[PBEsol] Ti2HfBi (P4/mmm): computed band gap = 0.0 eV
[BEEF-vdW] CuInAl4O8 (F-43m) (remark: doubtful: the gap is so narrow that the bands may be crossed or inverted): computed band gap = 0.0 eV
[B3LYP] orthorhombic ordered Hg0.5Cd0.5Te (Pmc21, #26): computed band gap = 0.9 eV
[LDA] tetragonal TaSn2 (I4/mcm, #140): computed band gap = 0.0 eV